Computed values

DFT-r2SCAN gives Pd8AlSe2 (C2/m) a CIELAB lightness L* of 79, an a* of 1, a yellowness (b*) of 6 and a chroma in the CIE L*a*b* colour space of 6.

DFT-r2SCAN gives monoclinic ZnIrB (P2_1/m, no. 11) a CIELAB lightness L* of 75, an a* of -3, a yellowness (b*) of 6 and a chroma in the CIE L*a*b* colour space of 7.

DFT-r2SCAN predicts that monoclinic Ga3InPt (P2_1/m, no. 11) has a CIELAB lightness L* of 87, an a* of 0.00, a yellowness (b*) of -1 and a chroma in the CIE L*a*b* colour space of 1.

DFT-r2SCAN gives tetragonal AgNi2Sc3 (P4/mmm, no. 123) a CIELAB lightness L* of 65, an a* of 3, a yellowness (b*) of -1 and a chroma in the CIE L*a*b* colour space of 4.

DFT-r2SCAN predicts that monoclinic RhZrSi (P2_1/m, no. 11) has a CIELAB lightness L* of 77, an a* of -1, a yellowness (b*) of 2 and a chroma in the CIE L*a*b* colour space of 2.

DFT-r2SCAN gives orthorhombic SnNiAs (Pmn2_1, no. 31) a CIELAB lightness L* of 82, an a* of 1, a yellowness (b*) of 1 and a chroma in the CIE L*a*b* colour space of 2.

DFT-r2SCAN gives rhombohedral AlPt2Sc4 (R-3m, no. 166) a CIELAB lightness L* of 71, an a* of 6, a yellowness (b*) of 6 and a chroma in the CIE L*a*b* colour space of 8.

DFT-r2SCAN gives tetragonal CuNi3Y2Si4 (P-4m2, no. 115) a CIELAB lightness L* of 72, an a* of 4, a yellowness (b*) of 2 and a chroma in the CIE L*a*b* colour space of 5.

DFT-r2SCAN predicts that trigonal ordered Ba0.5Ca0.5PdIn (P-3m1, no. 164) has a CIELAB lightness L* of 81, an a* of 1, a yellowness (b*) of 12 and a chroma in the CIE L*a*b* colour space of 12.

DFT-r2SCAN predicts that In8Sn (I4/mmm) has a CIELAB lightness L* of 95, an a* of 0.00, a yellowness (b*) of -1 and a chroma in the CIE L*a*b* colour space of 1.

DFT-r2SCAN gives tetragonal CuNi9V2 (P4/mmm, no. 123) a CIELAB lightness L* of 87, an a* of -1, a yellowness (b*) of 1 and a chroma in the CIE L*a*b* colour space of 2.

DFT-r2SCAN predicts that hexagonal perovskite barium vanadium trisulfide has a CIELAB lightness L* of 58, an a* of -5, a yellowness (b*) of 2 and a chroma in the CIE L*a*b* colour space of 6.

DFT-r2SCAN gives YTaSn (P4/nmm) a CIELAB lightness L* of 75, an a* of 0.00, a yellowness (b*) of -2 and a chroma in the CIE L*a*b* colour space of 2.

DFT-r2SCAN gives monoclinic AuY6Se5 (C2/m, no. 12) a CIELAB lightness L* of 70, an a* of 2, a yellowness (b*) of 20 and a chroma in the CIE L*a*b* colour space of 20.

DFT-r2SCAN predicts that La2CoGa (Cmcm) has a CIELAB lightness L* of 79, an a* of 1, a yellowness (b*) of 1 and a chroma in the CIE L*a*b* colour space of 1.

DFT-r2SCAN predicts that hexagonal Ag3Mg2La3 (P6_3/mcm, no. 193) has a CIELAB lightness L* of 82, an a* of 3, a yellowness (b*) of 7 and a chroma in the CIE L*a*b* colour space of 8.

DFT-r2SCAN predicts that tetragonal AlTiHf2 (P4/mmm, no. 123) has a CIELAB lightness L* of 81, an a* of 2, a yellowness (b*) of 3 and a chroma in the CIE L*a*b* colour space of 3.

DFT-r2SCAN gives Cu5ZnP (P4/mmm) a CIELAB lightness L* of 79, an a* of 8, a yellowness (b*) of 12 and a chroma in the CIE L*a*b* colour space of 15.

DFT-r2SCAN predicts that C14 V2Zr has a CIELAB lightness L* of 83, an a* of 1, a yellowness (b*) of 3 and a chroma in the CIE L*a*b* colour space of 3.

DFT-r2SCAN predicts that orthorhombic Sn3AgCa (Cmmm, no. 65) has a CIELAB lightness L* of 83, an a* of 1, a yellowness (b*) of 4 and a chroma in the CIE L*a*b* colour space of 4.

DFT-r2SCAN predicts that Hf6NiGe2 (P-62m) has a CIELAB lightness L* of 77, an a* of 4, a yellowness (b*) of 1 and a chroma in the CIE L*a*b* colour space of 4.

DFT-r2SCAN gives tetragonal Au4MgLa2Si3 (P-4m2, no. 115) a CIELAB lightness L* of 76, an a* of -1, a yellowness (b*) of -1 and a chroma in the CIE L*a*b* colour space of 2.

DFT-r2SCAN predicts that Y2Ni3AgSn4 (P-4m2) has a CIELAB lightness L* of 73, an a* of -2, a yellowness (b*) of 1 and a chroma in the CIE L*a*b* colour space of 2.

DFT-r2SCAN gives tetragonal FeTaSc2 (P4mm, no. 99) a CIELAB lightness L* of 75, an a* of 2, a yellowness (b*) of -2 and a chroma in the CIE L*a*b* colour space of 2.

DFT-r2SCAN gives orthorhombic Au2AgPd5 (Pbam, no. 55) a CIELAB lightness L* of 82, an a* of 1, a yellowness (b*) of 5 and a chroma in the CIE L*a*b* colour space of 5.

DFT-r2SCAN predicts that Zr3Ti3SiAs2 (P-62m) has a CIELAB lightness L* of 81, an a* of -1, a yellowness (b*) of 21 and a chroma in the CIE L*a*b* colour space of 21.

DFT-r2SCAN gives tetragonal Ni2CaGeSi (I4mm, no. 107) a CIELAB lightness L* of 70, an a* of 5, a yellowness (b*) of 2 and a chroma in the CIE L*a*b* colour space of 5.

DFT-r2SCAN predicts that orthorhombic Al3Cu2PdZr2Hf (Amm2, no. 38) has a CIELAB lightness L* of 77, an a* of 0.00, a yellowness (b*) of 1 and a chroma in the CIE L*a*b* colour space of 1.

DFT-r2SCAN gives EuFe2P2 (I4/mmm) a CIELAB lightness L* of 77, an a* of -3, a yellowness (b*) of 9 and a chroma in the CIE L*a*b* colour space of 9.

DFT-r2SCAN predicts that cubic Ru2FeTa (Fm-3m, no. 225) has a CIELAB lightness L* of 77, an a* of 5, a yellowness (b*) of -4 and a chroma in the CIE L*a*b* colour space of 6.

DFT-r2SCAN predicts that tetragonal NbTiHf2O (P4/mmm, no. 123) has a CIELAB lightness L* of 79, an a* of 0.00, a yellowness (b*) of 4 and a chroma in the CIE L*a*b* colour space of 4.

DFT-r2SCAN predicts that ScZnGaSn (Pmmm) has a CIELAB lightness L* of 86, an a* of -2, a yellowness (b*) of 2 and a chroma in the CIE L*a*b* colour space of 3.